Calculated properties

MgNi4Sc in F-43m, cubic
functional: r2SCAN+rVV10
DOS near EF (about ±0.4 eV): 0.785 states/eV per atom

Ag2Al in C2/m, monoclinic
functional: PET-OMat-S (machine-learned potential)
cell volume per atom: 17.0 A^3/atom

SrZrSe3 in Pnma, (010) surface, 5.9 Å film
functional: PBEsol
surface energy σ: 0.78 J/m2

ordered Sn0.5Ge0.5Bi2Se4 in Cm, monoclinic
functional: PET-MAD-S 1.6+D3(BJ) (machine-learned potential)
Hill shear modulus: 18.94 GPa
Hill Young's modulus EH: 48.03 GPa
Poisson's ratio (Voigt–Reuss–Hill average): 0.268

ordered W0.5Mo4.5Ge2Si in P1, triclinic
functional: v2-sregTM
DOS near EF (about ±0.4 eV): 0.639 states/eV per atom

Ir2La5Sb in Fmmm, orthorhombic, neutral La-site vacancy (3-fold site), periodic cell with 32 atoms
functional: r2SCAN
DOS near EF (about ±0.4 eV): 0.872 states/eV per atom

Ga2Ge2Y3 in C2/m, monoclinic
functional: r2SCAN
cell volume per atom: 22.1 A^3/atom

AlPd4Sr2Zn3 in P-4m2, tetragonal, neutral Zn-site vacancy (5-fold site), periodic cell with 30 atoms
functional: PBEsol
DOS near EF (about ±0.4 eV): 0.373 states/eV per atom

Ca2Ge3Pd6 in P31m, trigonal, neutral Ge on the Pd site (10-fold site), 33-atom simulation cell, with respect to the elemental phases
functional: PET-MAD-S 1.6 (machine-learned potential)
defect formation energy: 0.14 eV

IrCoNi2Al4 in I4mm, neutral Ni vacancy (14-fold site), 32-atom cell
functional: HSE12s
DOS near EF (about ±0.4 eV): 0.173 states/eV per atom
spin polarization around the Fermi energy: 17.87 %
cell spin magnetic moment: 9.309 Bohr magnetons
largest on-site spin moment: 1.689 Bohr magnetons

GaTi3 in Pmmn, orthorhombic, (100) surface, film thickness 9.2 Å
functional: r2SCAN
calculated band gap Eg: 0.00 eV

alpha-Sn, substitutional Pd dopant, sublattice concentration 1/32
functional: r2SCAN
lattice constant a: 6.534 Å
mean distance between the dopant and its 4 nearest neighbours: 2.602 Å
ΔV_atom/V_atom: -1.529 %

wurtzite-derived GeMgN2, Bi-for-Ge substitution, sublattice concentration 1/8
functional: SCAN
cell spin magnetic moment: 1 Bohr magnetons
largest on-site spin moment: 0.227 Bohr magnetons

ordered Cd0.5Zn0.5Se0.5Te0.5 in R3m, rhombohedral, P-for-Se substitution, 25% P-doped
functional: PBEsol
calculated gap between the highest occupied and lowest unoccupied levels: 0.000 eV
calculated largest Eg near the Fermi energy: 0.290 eV

MoIr3Al2 in P4/mmm, (110) surface, 8.1 Å film
functional: r2SCAN
work function Φ: 4.87 eV

TaTi2NbAl4 in I4/mmm
functional: HSE06
calculated band gap Eg: 0.00 eV

AlCr in Fd-3m, cubic, Fe-for-Cr substitution, sublattice concentration 1/16
functional: LAK
remark: doubtful: the moment doesn't fit the electron count, so bands are partly filled on this k-mesh
cell spin magnetic moment: 0.730 Bohr magnetons
largest on-site spin moment: 3.229 Bohr magnetons

rock-salt ScSe in Fm-3m, Ge substituting for Sc, 1 in 16
functional: vdW-DF-cx
DOS near EF (about ±0.4 eV): 0.605 states/eV per atom

Ag2S6Sc2Sn in C2/m, monoclinic, (010) surface, film thickness 11.2 Å
functional: r2SCAN
mean nearest-neighbor separation: 2.524 Å
slab thickness d between the centres of the outermost atoms: 9.541 Å
closest atom–atom distance: 2.450 Å

MgAg2SnTe4 in I-4, Pb substituting for Ag (site 2 of 2), 1 in 8
functional: HSE06
remark: doubtful
substitution energy: 0.92 eV

AgCs2NbS4 in P-1, triclinic, Au-for-Ag substitution, sublattice concentration 1/4
functional: r2SCAN+rVV10
remark: doubtful: it includes the strain energy of another functional's geometry
substitution energy: 0.41 eV

Pd2Pt9Ti in P4/mmm, tetragonal, Cd-for-Pd substitution, sublattice concentration 1/4
functional: HSE06
DOS near EF (about ±0.4 eV): 0.730 states/eV per atom

AsGa7Sb6 in Imm2, orthorhombic, S-for-Sb substitution (site 3 of 3), sublattice concentration 1/12
functional: r2SCAN
remark: doubtful
substitution energy: 0.04 eV

ordered MgMnTe1.5Se0.5 in Fmm2, orthorhombic
functional: PBEsol
remark: not the ground state
formation energy per atom: -0.44 eV/atom

Cr3Si-type PtTi3, Ir-for-Pt substitution, sublattice concentration 1/8
functional: PBEsol
DOS near EF (about ±0.4 eV): 1.226 states/eV per atom

ordered Cd0.4Zn0.6Se0.4Te0.6 in Cm, monoclinic
functional: DD-RSH-CAM
calculated largest Eg near the Fermi energy: 1.966 eV
calculated gap between the highest occupied and lowest unoccupied levels: 1.966 eV

Ta2WO6 in P42/mnm, (001) surface, 16.9 Å film
functional: r2SCAN
work function Φ: 3.68 eV

O4SnSr2 in Cmce, orthorhombic, As-for-O substitution (4-fold site), sublattice concentration 1/16
functional: PBEsol
remark: doubtful
cell spin magnetic moment: 0.333 Bohr magnetons
largest on-site spin moment: 0.092 Bohr magnetons

CGeSi2 in Fmm2, orthorhombic
functional: BEEF-vdW
remark: doubtful: it includes the strain energy of another functional's geometry
formation energy per atom: 0.36 eV/atom

Ca4F2O3 in C2/m, monoclinic, Cl-for-O substitution (6-fold site), sublattice concentration 1/9
functional: r2SCAN
remark: doubtful: two programs disagree under PBEsol
substitution energy: 3.53 eV

CuLaSrTe3 in P21/m, monoclinic
functional: HSE06
closest atom–atom distance: 2.677 Å

Rb2OsF2Cl4 in C2/m
functional: r2SCAN
largest on-site spin moment: 1.133 Bohr magnetons